Computed values

Y2Cu4Ga3Sn (P-4m2)
functional: DFT-r2SCAN
yttrium 4d density of states at the Fermi energy per eV per yttrium atom: 0.79
copper 3d density of states at the Fermi energy per eV per copper atom: 0.12
gallium 4s density of states at the Fermi energy per eV per gallium atom: 0.049
gallium 4p density of states at the Fermi energy per eV per gallium atom: 0.42
tin 5s density of states at the Fermi energy per eV per tin atom: 0.049
tin 5p density of states at the Fermi energy per eV per tin atom: 0.24

La₃Se₂S (I4/mmm)
functional: r2SCAN+rVV10
volume per atom: 27.1 Å^3/atom

Zr3PtCu2Al3 (P-62m)
functional: DFT-r2SCAN
Al 3p orbital occupancy per atom: 2.5
occupied Al 3p band centre relative to EF: -2.98 eV

Ta₂Co₂Pd (P4/mbm)
functional: DFT-r2SCAN
Re εr at 633 nm wavelength: 8.4
absorptive part ε2 of the complex permittivity for 633 nm light: 25